Simulation summary

MEAM (force field) run on CoCu [No. 194], +0.5% biaxial strain parallel to (0001) finished: energy relative to the unstrained structure = 0.545 meV per atom, average in-plane stress (tensile positive) = 1.469 GPa
Stillinger-Weber (force field) run on CdHgS₂ [No. 8], -1% axial strain in the [100] direction finished: energy relative to the unstrained structure = 0.692 meV per atom, uniaxial normal stress (compression negative) = -0.887 GPa